DFT results

CoCrLa2O6 [No. 148]; r2SCAN; formation energy -2.9 eV atom⁻¹
AlLi2Mo [No. 129]; r2SCAN; mass density 3.28 g/cm3; E_compound − E_competing phases 65 meV per atom; cohesive energy Ec 3.20 eV atom⁻¹; N(EF) 0.49 per eV per atom